Calculated properties

With HSE06 ΔSCF on r2SCAN geometries, we obtain for Cl on O's site in monoclinic ZrO2 [P21/c] (charge +1, on the O site with 3 Zr at 2.05 to 2.16 Å, atom: O with 4 Zr at 2.05 to 2.29 Å, 4.4 Å from the defect) (remark: such values missed their lab check) an O 1s core-level shift relative to the same site in the perfect crystal of 0.57 eV and an O 1s core-level binding energy shift relative to the average over O sites in the perfect crystal of 0.82 eV. With HSE06 ΔSCF, we obtain for an O atom (bonded to 2 Hf at 1.93 to 1.96 Å with an angle of 121°; 5.2 Å from the defect's centre; 0.3 Å into the monoclinic HfO2 from the interface) at interstitial H (charge -1; 1.3 Å into the amorphous SiO2 from the interface) in a stack of monoclinic HfO2(001) on amorphous SiO2 (remark: atoms' shifts narrowly missed their lab check; one small model of the interface) an O 1s core-electron binding energy (CEBE) minus its mean inside the monoclinic HfO₂ without the defect of -1.08 eV.